| crystal | space group | theory | refractive-index anisotropy Δn at 589 nm (when below the direct energy gap) | refractive index at 589 nm (for photon energies below the direct gap) |
|---|---|---|---|---|
| barium niobium gallium silicate (Ba3Ga3NbSi2O14) | P321 | r2SCAN with independent particles and HSE06's gap, at 589 nm | 0.042 | 1.83 |